DFT results

DFT (PBEsol) gives NaBH4 (space group #137) a formation energy of -0.34 eV per atom. When NaBH4 (Fm-3m) is measured, the formation enthalpy is -188.6 kJ/mol (298 K).
HSE06 hybrid DFT gives a (010)-oriented IrCo4Al5 surface (space group #65) (10.1 Å film) (remark: doubtful: it includes the strain energy of another functional's geometry) a surface energy of 2.49 J/m2.
SOGGA gives YRhZnCd3 (space group #160) (remark: doubtful: the gap is so narrow that the bands may be crossed or inverted) a theoretical energy gap of 0.14 eV.
r²SCAN+rVV10 predicts that PbGeI4 (space group C2/m) has a volume of 39.1 Å³ per atom.
HSE06 hybrid DFT gives a (11-20)-oriented KPtF6 surface (space group #166) (7.6 Å film) (remark: doubtful: the cells may be in different spin or electronic states, so their differences needn't come from the stated change) an average DOS within approximately ±0.2 eV of the Fermi level of 0.462 states/eV per atom.
r2SCAN meta-GGA gives a neutral Ti vacancy (site 5 of 5) in Ti4Ir3 (space group #2) (28-atom cell) a mean outward relaxation of the nearest neighbours around the defect of -0.023 Å and a greatest distance moved by any host atom of 0.215 Å.
HSE06 hybrid DFT predicts that the (110) surface of ScRh4 (space group I4/m) (12.9 Å film) has a theoretical energy gap of 0.00 eV.
optPBE-vdW gives Ge substituting for As in NiAs-type AlAs (space group P63/mmc) (1 in 36) an average DOS within approximately ±0.4 eV of the Fermi level of 0.252 states/eV per atom.
r2SCAN meta-GGA gives TiCo4Ge6 (space group #121) a lattice constant a of 6.097 Å, a lattice constant c of 8.494 Å, a theoretical density of 7.568 g/cm^3, a mean NN distance of 2.322 Å and a minimum interatomic distance of 2.271 Å.
r2SCAN meta-GGA gives a neutral Al-on-Hf antisite in Hf3Au2CuAl3 (space group P31m) (27-atom cell, from the pure elements) a ΔEf of 0.99 eV.
r²SCAN+rVV10 gives a neutral La vacancy (8-fold site) in La3Sn4Bi (space group #140) (32-atom cell) an average DOS within approximately ±0.4 eV of the Fermi level of 0.478 states/eV per atom.
r2SCAN meta-GGA predicts that neutral antisite Ba on the Ag sublattice (site 2 of 3) in Ba2Ag4Sn3Bi (space group #115) (30-atom cell) has a mean outward relaxation of the nearest neighbours around the defect of 0.387 Å and a greatest distance moved by any host atom of 0.394 Å.
DFT (PBEsol) predicts that a (010)-oriented LiMnF4 surface (space group #14) (11.6 Å film) has a surface energy of 0.34 J/m2.
r²SCAN+D3(BJ)-ATM gives the (100) surface of β-ZrSi (space group Cmcm) (9.3 Å film) an average DOS within approximately ±0.2 eV of the Fermi level of 0.671 states/eV per atom.
HSE12s gives a (110)-oriented RuRhAlSi surface (space group #216) (8.3 Å film) a theoretical energy gap of 0.00 eV.
BEEF-vdW predicts that a neutral Au-on-In antisite (site 1 of 2) in Au15AgIn4 (space group P4/mmm) (40-atom cell, from the pure elements) (remark: doubtful: it includes the strain energy of another functional's geometry) has a ΔEf of 0.09 eV.
r2SCAN meta-GGA predicts that a (100) film of Ba3Al2Sn2 (about 11 Å thick, with Ga for the outermost Al) has an average DOS within approximately ±0.2 eV of the Fermi level of 1.022 states/eV per atom.
rVV10 predicts that PuI3 (space group #63) (remark: doubtful) has an average DOS within approximately ±0.2 eV of the Fermi level of 1.394 states/eV per atom and a spin polarization P close to the Fermi level of 99.99 %.
optB88-vdW predicts that Hf2Se3 (space group #9) has an average DOS within approximately ±0.4 eV of the Fermi level of 0.448 states/eV per atom.
r2SCAN meta-GGA predicts that Sr4NiS6 (space group #167) has a volume of 23.8 Å³ per atom.
WC gives LaAu2Ag2 (space group #139) an average DOS within approximately ±0.2 eV of the Fermi level of 0.408 states/eV per atom.
r2SCAN meta-GGA predicts that I at the Te position (site 3 of 4) in TaMo3S4Te4 (space group #6) (1 in 8) has an average DOS within approximately ±0.4 eV of the Fermi level of 0.230 states/eV per atom.
DFT (PBEsol) predicts that ordered CaMg5Al1.5Ga0.5 (space group #5) has a formation energy of -0.07 eV per atom.
DFT (PBEsol) predicts that a (10-10)-oriented Ta2NiAl3 surface (space group #194) (8.8 Å film) has an electron work function of 4.22 eV.
r2SCAN meta-GGA predicts that Ca5Ag (space group #12) has a volume of 37.1 Å³ per atom.
HSE06 hybrid DFT gives a (100)-oriented Ag2TeI4 surface (space group #87) (16.0 Å film) an electron affinity χ of 4.80 eV.
DFT-LDA gives SrAgAl2Si (space group #44) (remark: doubtful: it includes the strain energy of another functional's geometry) a formation energy of -0.35 eV per atom.
PBEsol+DMFT predicts that Sc2TiZnN (space group #123) has a highest long-lived on-site d-electron moment in the paramagnetic (PM) phase of 0.192 Bohr magnetons, a maximum short-time (τ = 0) d-shell moment of 1.624 Bohr magnetons and a quasiparticle mass enhancement factor m*/mb of 1.167.
PET-OMat-S (machine-learned potential) predicts that Cd substituting for Cu in CuInGe2O6 (space group R3) (1 in 4) has a ΔE_sub of -0.88 eV.
GFN1-xTB (tight binding) predicts that As at the S position (site 2 of 2) in a sheet of Mo3S2Se4 (25% As) has a theoretical width of the largest electronic gap close to EF of 1.187 eV and a theoretical HOMO-LUMO gap of 0.000 eV.
PET-OMat-S (machine-learned potential) predicts that neutral antisite Pb on the Mg sublattice (site 3 of 3) in Mg3Pb4S3Se4 (space group #160) (42-atom cell, from the pure elements) has a ΔEf of 1.58 eV.
r2SCAN meta-GGA predicts that CaMgZn2Se4 (space group #38) has a theoretical energy gap of 2.20 eV.